Calculated properties

According to HSE06, tantalum substituting for niobium in A15 niobium-germanium [Pm$\bar{3}$n] (sublattice concentration 1/24) (remark: doubtful: the cells may differ in a second way, such as a distortion that only some of them made, so their differences needn't come from the stated change) has a substitution energy of -0.02 eV.
At the HSE06 level, monoclinic Ca$_{3}$PdZn$_{8}$(100) [C2/m] (t$_{film}$ = 13.1 Å) (remark: doubtful: it includes the strain energy of another functional's geometry) shows a surface energy of 0.79 J/m2.
According to HSE06, monoclinic SrLaO$_{4}$(010) [Cm] (t$_{film}$ = 10.1 Å) has a calculated band gap of 0.00 eV.
According to r2SCAN+SOC, tetragonal Mo$_{5}$Pt$_{4}$ [I4/mmm] has a density of states within about 0.2 eV of the Fermi level of 0.772 states/eV per atom.
According to r2SCAN, orthorhombic mercuric sulfide(100) [Pmn2$_{1}$] (t$_{film}$ = 15.3 Å) has a mean distance to the nearest neighbour of 2.410 Å, a distance between the film's outermost nuclei of 14.32 Å and a shortest distance between two atoms of 2.354 Å.
At the PBEsol+DMFT level, monoclinic CaCrF$_{5}$ [C2/c] shows a largest lasting moment of a d shell in the paramagnet of 2.932 μB and a largest instantaneous moment of a d shell of 3.014 μB.
According to PET-OMat-S (machine-learned potential), monoclinic W$_{6}$S$_{8}$Te$_{3}$Se [Cm] (remark: doubtful: it includes the strain energy of another functional's geometry) has a formation energy of -0.55 eV/atom.
At the HISS+SOC level, cubic Fr$_{2}$ScAgCl$_{6}$(110) [Fm$\bar{3}$m] (t$_{film}$ = 11.0 Å) shows an ionization potential of 8.18 eV.
At the SevenNet-0 (machine-learned potential) level, monoclinic NaAg$_{3}$Te$_{4}$O$_{14}$ [C2/m] shows a transverse speed of sound in a polycrystal of 2.822 km/s and an elastic Debye temperature of 395.4 K.
According to PBEsol, antimony substituting for germanium in tetragonal Zr$_{4}$RhGe [I422] (sublattice concentration 1/4) has a substitution energy of 0.50 eV.
According to HISS, the (100) surface of Cs2RbMnO4 [Imm2] (9.4 Å film) has a largest spin moment on one atom of 1.713 μB.
At the LAK level, La2YGa3N6 [C2] (remark: doubtful: it includes the strain energy of another functional's geometry) shows a formation energy of -1.10 eV/atom.
According to r2SCAN, CuAg3Bi2O6 [Pc] has a volume of 14.8 Å³/atom.
According to LDA, rhombohedral SrAgCu$_{2}$(11$\bar{2}$0) [R3m] (t$_{film}$ = 6.4 Å) has a density of states within about 0.2 eV of the Fermi level of 0.416 states/eV per atom.
According to r2SCAN, monoclinic MgAg$_{2}$GeSe$_{4}$ [C2] has an onset of strong absorption (10 per μm) of 1.937 eV, a reflectance at 589 nm of 31.50 %, a refractive index at 589 nm of 3.196, an extinction coefficient at 589 nm of 1.028, a refractive index at 193 nm of 2.405 and an extinction coefficient at 193 nm of 1.787.
According to HSE06, the neutral fluorine vacancy in trigonal Mn$_{2}$SnF$_{6}$ [P$\bar{3}$1m] (27-atom supercell) has a mean outward shift of the defect site's first shell of neighbours of 0.052 Å and a largest shift of a host atom of 0.462 Å.